{"compound": "O vacancy decorated with NH near the interface of amorphous HfO₂ on amorphous In₂O₃", "system": "within non-crystalline HfO₂, 2.0 Å from interface no. 1", "method": "r2SCAN", "remark": "one site in one model; one charge is only metastable; the passivant doesn't stay bonded at the defect; includes a wider rearrangement of the stack; the same calculation in HSE06 missed its lab check", "transition level above valence band of amorphous In2O3 (+2/+1) [eV]": 1.50}